First-principles data

1. ScCuSrSeS2 (Cmcm): r²SCAN+SOC (remark: The undoped crystal's own electrons and holes change the coefficient by 10 μV/K or more up to 10¹⁸ per cm³ at 900 K, and the second set's often at heavier doping and lower temperature too. Those values hang on the gap, and on giving electrons and holes the same relaxation time. r2SCAN usually makes a gap too narrow. HSE06 gives these bands a gap of 1.68 eV) undoped Seebeck coefficient (900 K) -6 μV/K
2. NbKS2 (P6_3/mmc): r²SCAN+SOC (remark: The undoped crystal's own electrons and holes change the coefficient by 10 μV/K or more up to 10¹⁸ per cm³ at 900 K, and the second set's often at heavier doping and lower temperature too. Those values hang on the gap, and on giving electrons and holes the same relaxation time. r2SCAN usually makes a gap too narrow. HSE06 gives these bands a gap of 1.29 eV) undoped Seebeck coefficient (600 K) 95 μV/K, undoped Seebeck coefficient (900 K) 51 μV/K
3. Al2Mg2Te2Se3 (P-3m1): r²SCAN+SOC undoped Seebeck coefficient (900 K) -861 μV/K
4. SnBa3O (Imma): r²SCAN+SOC (remark: The undoped crystal's own electrons and holes change the coefficient by 10 μV/K or more up to 10¹⁹ per cm³ at 300 K, up to 10²⁰ at 600 K and up to 10²⁰ at 900 K, and the second set's often at heavier doping and lower temperature too. Those values hang on the gap, and on giving electrons and holes the same relaxation time. r2SCAN can close a real gap) undoped Seebeck coefficient (c, 300 K) 1 μV/K
5. Al2GeTe (I-42d): r²SCAN+SOC undoped Seebeck coefficient (c, 600 K) -36 μV/K
6. BiZnBa2As (P2_1/m): r²SCAN+SOC (remark: The undoped crystal's own electrons and holes change the coefficient by 10 μV/K or more up to 10¹⁸ per cm³ at 600 K and up to 10¹⁹ at 900 K, and the second set's often at heavier doping and lower temperature too. Those values hang on the gap, and on giving electrons and holes the same relaxation time. r2SCAN usually makes a gap too narrow. HSE06 gives these bands a gap of 0.57 eV) undoped Seebeck coefficient (second, 300 K) -40 μV/K
7. MgP2 (P4_32_12): r²SCAN+SOC undoped Seebeck coefficient (a, 900 K) -552 μV/K
8. Bi2SrBa2 (Cmc2_1): HSE06+SOC undoped Seebeck coefficient (c, 600 K) -12 μV/K
9. BeZnTe2 (Pmn2_1): r²SCAN+SOC undoped Seebeck coefficient (a, 900 K) 170 μV/K, undoped Seebeck coefficient (b, 900 K) -634 μV/K, undoped Seebeck coefficient (c, 900 K) 258 μV/K
10. Y3Rh9Sn3Si2 (P-62m): HSE06+SOC undoped Seebeck coefficient (300 K) -4 μV/K, undoped Seebeck coefficient (600 K) -8 μV/K
11. AgCuGa2O4 (P-6m2): r²SCAN+SOC (remark: The undoped crystal's own electrons and holes change the coefficient by 10 μV/K or more up to 10¹⁹ per cm³ at 600 K and up to 10²⁰ at 900 K, and the second set's often at heavier doping and lower temperature too. Those values, of which some even have their sign reversed, hang on the gap, and on giving electrons and holes the same relaxation time. r2SCAN usually makes a gap too narrow. HSE06 gives these bands a gap of 1.64 eV) undoped Seebeck coefficient (300 K) -695 μV/K
12. Bi2Sr2Ba2S (I4/mmm): HSE06+SOC undoped Seebeck coefficient (600 K) -51 μV/K, undoped Seebeck coefficient (900 K) -46 μV/K
13. In5Bi3S12 (C2/m): r²SCAN+SOC undoped Seebeck coefficient (second, 900 K) -61 μV/K
14. V3AgO8 (P2_1/m): HSE06+SOC undoped Seebeck coefficient (best conducting, 900 K) -1173 μV/K, undoped Seebeck coefficient (second, 900 K) 1237 μV/K, undoped Seebeck coefficient (third, 900 K) 597 μV/K
15. AlTe (P63/mmc): r²SCAN+SOC (remark: The undoped crystal's own electrons and holes change the coefficient by 10 μV/K or more up to 10¹⁸ per cm³ at 900 K, and the second set's often at heavier doping and lower temperature too. Those values hang on the gap, and on giving electrons and holes the same relaxation time. r2SCAN usually makes a gap too narrow. HSE06 gives these bands a gap of 1.38 eV) undoped Seebeck coefficient (c, 900 K) 383 μV/K
16. BaPd(SeO3)2 (C2/c): r²SCAN+SOC undoped Seebeck coefficient (best conducting, 900 K) -686 μV/K, undoped Seebeck coefficient (second, 900 K) 1164 μV/K
17. K3As (P6_3/mmc): r²SCAN+SOC (remark: The undoped crystal's own electrons and holes change the coefficient by 10 μV/K or more up to 10¹⁹ per cm³ at 600 K and up to 10²⁰ at 900 K, and the second set's often at heavier doping and lower temperature too. Those values, of which some even have their sign reversed, hang on the gap, and on giving electrons and holes the same relaxation time. r2SCAN usually makes a gap too narrow. HSE06 gives these bands a gap of 0.71 eV; The holes are so heavy that they may hop rather than move in bands, which the calculation assumes) undoped Seebeck coefficient (300 K) -751 μV/K
18. SrIn2N2 (P63/mmc): r²SCAN+SOC (remark: The undoped crystal's own electrons and holes change the coefficient by 10 μV/K or more up to 10¹⁹ per cm³ at 900 K, and the second set's often at heavier doping and lower temperature too. Those values hang on the gap, and on giving electrons and holes the same relaxation time. r2SCAN usually makes a gap too narrow. HSE06 gives these bands a gap of 1.12 eV) undoped Seebeck coefficient (300 K) -498 μV/K
19. AuAgTeSe3 (P2_1/m): r²SCAN+SOC (remark: The undoped crystal's own electrons and holes change the coefficient by 10 μV/K or more up to 10¹⁹ per cm³ at 300 K, up to 10²⁰ at 600 K and up to 10²⁰ at 900 K, and the second set's often at heavier doping and lower temperature too. Those values hang on the overlap, and on giving electrons and holes the same relaxation time. r2SCAN can close a real gap. HSE06 gives these bands a gap of 0.28 eV) undoped Seebeck coefficient (600 K) 10 μV/K, undoped Seebeck coefficient (900 K) -1 μV/K
20. SrAg6F8 (R-3): r²SCAN+SOC (remark: The undoped crystal's own electrons and holes change the coefficient by 10 μV/K or more up to 10¹⁸ per cm³ at 600 K and up to 10¹⁹ at 900 K, and the second set's often at heavier doping and lower temperature too. Those values, of which some even have their sign reversed, hang on the gap, and on giving electrons and holes the same relaxation time. r2SCAN usually makes a gap too narrow. HSE06 gives these bands a gap of 2.39 eV; The holes are so heavy that they may hop rather than move in bands, which the calculation assumes) undoped Seebeck coefficient (600 K) -918 μV/K
21. Ca3Ge2P4 (P2_1/c): HSE06+SOC undoped Seebeck coefficient (600 K) -155 μV/K
22. InScS3 (Cmc2_1): r²SCAN+SOC undoped Seebeck coefficient (900 K) 264 μV/K
23. Mg2Ba2P3 (C2/m): r²SCAN+SOC (remark: The undoped crystal's own electrons and holes change the coefficient by 10 μV/K or more up to 10¹⁸ per cm³ at 600 K and up to 10¹⁹ at 900 K, and the second set's often at heavier doping and lower temperature too. Those values, of which some even have their sign reversed, hang on the gap, and on giving electrons and holes the same relaxation time. r2SCAN usually makes a gap too narrow. HSE06 gives these bands a gap of 0.94 eV) undoped Seebeck coefficient (second, 300 K) 7 μV/K, undoped Seebeck coefficient (second, 600 K) -4 μV/K
24. 2H-MoS2 (P63/mmc): HSE06+SOC undoped Seebeck coefficient (900 K) -49 μV/K